Computed values

[optB88-vdW//r2SCAN+rVV10] clean TiN(100) surface, reaction MoO2Cl2 → MoO2Cl* + Cl* at a full inhibitor layer of thiophene (bound by thiophene → C4H3S* + ½ H2; 3.9 per nm²), less one molecule per cell,, 1.78 nm² cell (remark: not checked against measurements; its electronic state is in doubt; the inhibitors move aside, over an unknown barrier): ΔE_TS (vs. separated reactants) = -3.18 eV, transition-state energy relative to the adsorbed state = 0.76 eV, increase in TS energy caused by the inhibitor, relative to the uninhibited surface, each at its best site = 0.30 eV, energy change of reaction from isolated reactants to adsorbed products = -3.54 eV
[optB88-vdW//r2SCAN+rVV10] a-Al2O3 (7.2 OH/nm²), reaction O-H* + Ru(tmm)(CO)3 → O-Ru(CO)3(tmm·H)* (Ru(tmm)(CO)3 = tricarbonyl(trimethylenemethane)ruthenium) at a full inhibitor layer of aniline (bound by aniline + OH* → C6H6N* + H2O; 4.5 per nm²), less one molecule per cell,, 1.11 nm² cell (remark: not checked against measurements; a surface atom is drawn up, over an unknown barrier; from a constrained structure, not a true saddle; one patch of a glass that a learned potential made; the slab has a lower form): ΔE_TS (vs. separated reactants) = 3.01 eV, transition-state energy relative to the adsorbed state = 3.68 eV, increase in TS energy caused by the inhibitor, relative to the uninhibited surface, each at its best site = 2.62 eV
[r2SCAN+rVV10] pristine W(110), reaction MoF6 → MoF5* + F* at a full inhibitor layer of aniline (bound by aniline → C6H6N* + ½ H2; 2.0 per nm²), less one molecule per cell,, 1.48 nm² cell (remark: not checked against measurements; from a constrained structure, not a true saddle; other bonds change too): ΔE_TS (vs. separated reactants) = -4.63 eV, increase in TS energy caused by the inhibitor, relative to the uninhibited surface, each at its best site = -1.39 eV
[rev-vdW-DF2//r2SCAN+rVV10] amorphous MoO3 with 4.1 OH per nm² (a model of molybdenum's native oxide), reaction O-H* + MoCl5 → O-MoCl4* + HCl at a full inhibitor layer of butanethiol (bound by BuSH + OH* → C4H9S* + H2O; 4.1 per nm²), less one molecule per cell,, 1.46 nm² cell (remark: not checked against measurements; from a constrained structure, not a true saddle; one patch of a glass that a learned potential made; the products lie above the transition state): ΔE_TS (vs. separated reactants) = -0.41 eV, increase in TS energy caused by the inhibitor, relative to the uninhibited surface, each at its best site = -0.19 eV
[r2SCAN on r2SCAN+rVV10 geometries] a-SiCN:H (39 at.% H, Si36N22C28H54), reaction Si-CH3 + HBr → Si-Br + CH4 of one molecule with one Si-CH3 bond, at one 1.86 Å bond picked as typical, with the attacked Si bonded to 2 N and 2 C, and the leaving C to 3 H and 1 Si at angles of 110°, 111° and 112° to the bond (remark: barely checked against measurements; the glass is a bond-switching model; probably about 0.2 eV too low, to judge by coupled cluster on molecules): relative TS energy ΔE_TS (w.r.t. the gas-phase reactant and guest-free glass) = 1.36 eV, ΔE‡ relative to the molecule's lowest minimum beside the bond = 1.33 eV
[r2SCAN+rVV10] pristine Ru(0001), reaction Ru(tmm)(CO)3 → C7H5O3Ru* + H* (by C-H scission; Ru(tmm)(CO)3 = tricarbonyl(trimethylenemethane)ruthenium) at a full inhibitor layer of pentanenitrile (bound by BuCN → C5H8N* + ½ H2; 2.5 per nm²), less one molecule per cell,, 1.57 nm² cell (remark: not checked against measurements): ΔE_TS (vs. separated reactants) = -2.87 eV, transition-state energy relative to the adsorbed state = 0.48 eV, increase in TS energy caused by the inhibitor, relative to the uninhibited surface, each at its best site = 0.77 eV, energy change of reaction from isolated reactants to adsorbed products = -3.30 eV
[rev-vdW-DF2//r2SCAN+rVV10] a-SiO2 (4.1 OH/nm²), reaction AlMe2(OiPr) → AlC4H10O* + CH3* (AlMe2(OiPr) = isopropoxodimethylaluminium), 1.45 nm² cell (remark: r2SCAN+rVV10 missed its lab check on barriers; one patch of a glass that a learned potential made; the slab has a lower form): ΔE_TS (vs. separated reactants) = 1.93 eV
[ωB97M-V//r2SCAN+rVV10] a-Si3N4 slab terminated by NH2 (4.3 nm⁻²) and NH (4.3 nm⁻²), reaction Mo(NMe2)4 → MoC8H24N4* (in which the surface's N-Si bond parts; Mo(NMe2)4 = tetrakis(dimethylamido)molybdenum), 1.16 nm² cell (remark: r2SCAN+rVV10 missed its lab check on barriers; a structure isn't fully relaxed; its edge-sharing tetrahedra may be unusually reactive; one patch of a glass that a learned potential made; the slab has a lower form): ΔE_TS (vs. separated reactants) = 0.47 eV
[optB88-vdW//r2SCAN+rVV10] a-HfO2 (6.7 OH/nm²), reaction HfCl4 → HfCl3* + Cl* at a full inhibitor layer of ethanol (bound by EtOH + OH* → C2H5O* + H2O; 5.9 per nm²), less one molecule per cell,, 1.19 nm² cell (remark: not checked against measurements; one patch of a glass that a learned potential made; the top may be a constrained point on the way into the layer): ΔE_TS (vs. separated reactants) = -0.75 eV, increase in TS energy caused by the inhibitor, relative to the uninhibited surface, each at its best site = 1.25 eV
[rev-vdW-DF2//r2SCAN+rVV10] bare Mo(110), reaction MoCp2H2 → C10H11Mo* + H* (by C-H scission; MoCp2H2 = bis(cyclopentadienyl)dihydridomolybdenum) at a full inhibitor layer of acetylacetone (enol) (bound by Hacac → C5H7O2* + ½ H2; 3.3 per nm²), less one molecule per cell,, 1.54 nm² cell (remark: not checked against measurements; the top may be a constrained point on the way into the layer): ΔE_TS (vs. separated reactants) = 1.38 eV, transition-state energy relative to the adsorbed state = 2.07 eV, increase in TS energy caused by the inhibitor, relative to the uninhibited surface, each at its best site = 4.14 eV